Simulation summary

Task: estimate the GGA-PBEsol result for a neutral vacant Mn site (9-fold site) in Mn$_{12}$Ge$_5$ [No. 155] (periodic cell with 34 atoms) (remark: doubtful).
Answer: D(E) averaged from about 0.4 eV below to about 0.4 eV above E$_F$ 0.971 states/eV per atom, spin polarisation of the electronic states near the Fermi level 9.23 %, net magnetic moment of the simulation cell (spin only) 31.04 Bohr magnetons and largest single-site spin moment (m$_{max}$) 2.026 Bohr magnetons

Task: estimate the r2SCAN+D3(BJ)-ATM result for Tl incorporated on the Cd sublattice in CdZn$_2$Te$_3$ [No. 9] (1 in every 6 substituted) (remark: doubtful: the moment doesn't fit the electron count, so bands are partly filled on this k-mesh).
Answer: net magnetic moment of the simulation cell (spin only) 0.889 Bohr magnetons and largest single-site spin moment (m$_{max}$) 0.154 Bohr magnetons

Task: estimate the HSE result for Mn incorporated on the In sublattice (site 1 of 2) in InSb [No. 63] (16.7% Mn doping).
Answer: D(E) averaged from about 0.4 eV below to about 0.4 eV above E$_F$ 0.298 states/eV per atom, spin polarisation of the electronic states near the Fermi level 5.39 %, net magnetic moment of the simulation cell (spin only) 4.801 Bohr magnetons and largest single-site spin moment (m$_{max}$) 4.739 Bohr magnetons

Task: estimate the AM05 result for a neutral Ni vacancy in PtNiGe [P4/nmm] (24-atom cell).
Answer: D(E) averaged from about 0.4 eV below to about 0.4 eV above E$_F$ 0.239 states/eV per atom

Q: What does GGA-PBEsol give for UGeTe [No. 139]?
A: The ΔE$_f$ is -0.5 eV/atom.

Q: What does HSE give for Sn incorporated on the Ge sublattice in Pt$_2$PdGe [No. 69] (1 in every 8 substituted)?
A: The substitution energy E$_{sub}$ is -0.1 eV.

Task: estimate the HSE result for a (10-11) thin film of VSn (film thickness ~8 Å).
Answer: work function Φ 4.3 eV

Task: estimate the GGA-PBEsol result for SrCuO6I [P312].
Answer: incompressibility 94 GPa

Task: estimate the r²SCAN result for the (100) surface of Co3Pt4Ni [I4/mmm] (3.8 Å film).
Answer: work function Φ 5.2 eV

Q: What does HSE give for Cd$_4$MnS$_4$Se [No. 82]?
A: The magnetization M is 0.5 Bohr magnetons per atom.

Q: What does HSE give for a neutral Cu interstitial in ordered Cd$_{0.5}$Hg$_{0.5}$S [No. 122] (32-atom cell, μ$_i$ = μ$_i$(pure element)) (remark: doubtful: it includes the strain energy of another functional's geometry)?
A: The formation energy is 1.5 eV.

Task: estimate the r²SCAN result for Rh incorporated on the Si sublattice in gamma-Nb$_5$Si$_3$ (1 in every 12 substituted).
Answer: substitution energy E$_{sub}$ 1.1 eV

Task: estimate the SevenNet-0 (machine-learned potential) result for the (010) face of BaSn$_5$Te$_6$ [No. 12] (13.6 Å thick layer).
Answer: specific surface energy 0.2 J/m2

Q: What does HSE give for Sc$_5$C [No. 166]?
A: The D(E) averaged from about 0.4 eV below to about 0.4 eV above E$_F$ is 0.921 states/eV per atom.

Q: What does HSE give for the (010) surface of K2SrCd2O4 [C2/m] (5.6 Å film)?
A: The IP is 4.6 eV.

Task: estimate the r²SCAN result for K$_5$AuCl$_4$ [No. 12].
Answer: lattice parameter along the a axis 14.98 angstrom, unit-cell parameter b 4.481 angstrom and c 11.07 angstrom

Task: estimate the GGA-PBEsol result for Nb4AlC2P [P-6m2].
Answer: ΔE$_f$ -0.7 eV/atom

Q: What does r2SCAN-L give for aluminum-site zinc (next to 6 Al, 2 Mo, 2 Rh and 2 W) in WMoRhAl5 [No. 123] (on 1 of 20 sublattice sites) (remark: doubtful: it includes the strain energy of another functional's geometry)?
A: The substitution energy E$_{sub}$ is 0.6 eV.

Q: What does rMS-RPBEl give for a (0001) thin film of CoPd (≈8-Å-thick layer, film plane {111} in the underlying cubic frame)?
A: The computed band gap is 0.0 eV.

Task: estimate the r²SCAN result for Hg incorporated on the Ag sublattice (next to 10 Ag and 2 Al) in Ag$_2$Al [No. 10] (1 in every 16 substituted).
Answer: substitution energy E$_{sub}$ 0.4 eV

Q: What does r2SCAN+SOC give for Ga incorporated on the Al sublattice (site 1 of 2) in Cu$_3$Al [No. 156] (12.5% Ga doping) (remark: doubtful: the k-mesh, or the interpolation on it, may be too coarse)?
A: The D(E) averaged from about 0.4 eV below to about 0.4 eV above E$_F$ is 0.281 states/eV per atom.

Q: What does GGA-PBEsol give for V$_2$CuGa [No. 11]?
A: The D(E) averaged from about 0.2 eV below to about 0.2 eV above E$_F$ is 0.617 states/eV per atom.

Q: What does HSE give for the (001) face of RuRh$_4$ [No. 87] (7.5 Å thick layer) (remark: doubtful: it includes the strain energy of another functional's geometry)?
A: The specific surface energy is 2.9 J/m2.

Q: What does PET-OMAD-S (machine-learned potential) give for Ta$_4$ReMo$_2$Ir [No. 47]?
A: The θ$_D$^el is 331.0 K.

Task: estimate the HSE result for Ge incorporated on the Sn sublattice in Cu$_3$Sn$_2$Bi [No. 194] (1 in every 12 substituted).
Answer: substitution energy E$_{sub}$ 0.5 eV

Q: What does r²SCAN give for As incorporated on the Sn sublattice in MgLaSn [No. 194] (1 in every 12 substituted)?
A: The lattice parameter along the a axis is 4.796 angstrom, the c is 17.09 angstrom, the average of the 3 shortest interatomic distances from the doping site is 2.746 angstrom and the volumetric strain based on volume per atom is -1.016 %.

Q: What does TM give for a neutral vacant Al site in MnIr$_3$Al$_2$ [No. 123] (24-atom cell, μ$_i$ = μ$_i$(pure element)) (remark: doubtful: it includes the strain energy of another functional's geometry)?
A: The formation energy is 3.8 eV.

Q: What does r²SCAN give for the (101) face of Ti$_4$Rh$_5$Al [No. 123] (11.5 Å thick layer)?
A: The average nearest-neighbour interatomic distance is 2.539 angstrom, the film thickness (nucleus to nucleus) is 10.93 angstrom and the separation of the closest pair of atoms is 2.457 angstrom.

Q: What does r2SCAN+SOC give for the (110) surface of Ta3Nb4 [I4/mmm] (11.6 Å film)?
A: The work function Φ is 4.7 eV.

Task: estimate the HSE result for a neutral vacant Al site (site 2 of 6) in Al$_3$PAsSb [No. 1] (48-atom cell, μ$_i$ = μ$_i$(pure element)) (remark: doubtful: it includes the strain energy of another functional's geometry).
Answer: formation energy 3.9 eV

Task: estimate the r²SCAN result for the (100) face of LaRuFeP$_2$ [No. 119] (9.8 Å thick layer).
Answer: computed band gap 0.0 eV

Q: What does GGA-PBEsol give for a (100) thin film of AuCu$_2$Zn (film thickness ~8 Å)?
A: The D(E) averaged from about 0.2 eV below to about 0.2 eV above E$_F$ is 0.297 states/eV per atom.